Computed values

[r2SCAN+SOC] orthorhombic HfTiVInC (space group Pmmm, no. 47) (remark: doubtful: the cell and its end members may not have kept one structure): ΔE_mix vs. P4/mmm HfTi2InC and P4/mmm HfV2InC = -22.45 meV per atom